Simulation summary

Lu₂Zr₂O₇ (C2/m) / DD-RSH-CAM with spin-orbit coupling / calculated DD-RSH-CAM minimum direct gap minus fundamental gap: 0.07 eV
ordered CaTe₀.₅Se₀.₅ (R3m) / DD-RSH-CAM with spin-orbit coupling / calculated DD-RSH-CAM minimum direct gap minus fundamental gap: 0.00 eV
BaNb2O6 (Pmma) / DD-RSH-CAM with spin-orbit coupling / calculated DD-RSH-CAM minimum direct gap minus fundamental gap: 0.66 eV
LaSnSbO₆ (P312) / DD-RSH-CAM with spin-orbit coupling / calculated DD-RSH-CAM minimum direct gap minus fundamental gap: 0.09 eV
SrMg₂Sb₂ (P-3m1) / DD-RSH-CAM with spin-orbit coupling / calculated DD-RSH-CAM minimum direct gap minus fundamental gap: 0.73 eV
CaTeO₃ (P2₁) / DD-RSH-CAM with spin-orbit coupling / calculated DD-RSH-CAM minimum direct gap minus fundamental gap: 0.00 eV
GaGeO₃ (P-31m) / DD-RSH-CAM with spin-orbit coupling / calculated DD-RSH-CAM minimum direct gap minus fundamental gap: 0.04 eV
YAgTe₂ (P-42₁m) / DD-RSH-CAM with spin-orbit coupling / calculated DD-RSH-CAM minimum direct gap minus fundamental gap: 0.03 eV
hexagonal perovskite BaNiO₃ / DD-RSH-CAM with spin-orbit coupling / calculated DD-RSH-CAM minimum direct gap minus fundamental gap: 0.00 eV
AgGa₂AsSe₂ (I-4m2) / DD-RSH-CAM with spin-orbit coupling / calculated DD-RSH-CAM minimum direct gap minus fundamental gap: 0.00 eV
SrNdAlO4 (I4mm) / DD-RSH-CAM (remark: 4f levels left out) / calculated DD-RSH-CAM minimum direct gap minus fundamental gap: 0.27 eV
sulvanite-type Cu3TaS4 (P-43m) / DD-RSH-CAM with spin-orbit coupling / calculated DD-RSH-CAM minimum direct gap minus fundamental gap: 0.57 eV